DFT results

ZrNbCN (P4/mmm) by DFT (r2SCAN) → resistivity times mean free path, ρλ (in the basal plane) 7.758 10⁻¹⁶ Ω m², resistivity times mean free path, ρλ (along c) 7.396 10⁻¹⁶ Ω m²
CdMg4S4Se (I-4m2), -4.5% biaxial strain in the (110) plane by WC → calculated band gap 2.39 eV